EDIP (force field) gives 2H-Si (-1.5% biaxial strain in the (0001) plane) a lowest optical phonon at the zone centre (negative if imaginary) of 188.7 cm⁻¹. PBEsol gives Cd4HgTe5 (R3m) (+3% shear strain between [11-20] and [0001]) a lowest optical phonon at the zone centre (negative if imaginary) of 17.66 cm⁻¹. PET-OMAD-S (machine-learned potential) gives SrAgO2 (P4/mmm) a lowest optical phonon at the zone centre (negative if imaginary) of 83.65 cm⁻¹. r2SCAN gives BeAg2GeTe3Se (P1) a lowest optical phonon at the zone centre (negative if imaginary) of 28.92 cm⁻¹.